DFT results

orthorhombic Cr4FeF12 [Immm, orthorhombic] | r²SCAN+U | electrons per atom (filled shells, Fe 3d) 6.1 | band centre from the Fermi level (filled shells, Fe 3d) -5.72 eV | electrons per atom (filled shells, Cr 3d) 4.0 | band centre from the Fermi level (filled shells, Cr 3d) -3.66 eV | electrons per atom (filled shells, F 2p) 5.7 | band centre from the Fermi level (filled shells, F 2p) -6.89 eV
monoclinic InAu2Ba2 [C2/c, monoclinic] | r²SCAN | electrons per atom (filled shells, Ba 5p) 6.0 | band centre from the Fermi level (filled shells, Ba 5p) -14.17 eV | electrons per atom (filled shells, Au 5d) 9.8 | band centre from the Fermi level (filled shells, Au 5d) -4.57 eV | electrons per atom (filled shells, In 5s) 1.6 | band centre from the Fermi level (filled shells, In 5s) -5.24 eV
monoclinic In3Tl2NaCl6 [C2/m, monoclinic] | r²SCAN+rVV10 | electrons per atom (filled shells, Cl 3p) 5.5 | band centre from the valence band top (filled shells, Cl 3p) -2.99 eV
monoclinic Au5Rh2Ba12 [C2/m, monoclinic] | r²SCAN | electrons per atom (filled shells, Ba 5p) 6.0 | band centre from the Fermi level (filled shells, Ba 5p) -14.31 eV | electrons per atom (filled shells, Rh 4d) 9.1 | band centre from the Fermi level (filled shells, Rh 4d) -1.76 eV | electrons per atom (filled shells, Au 5d) 9.8 | band centre from the Fermi level (filled shells, Au 5d) -4.73 eV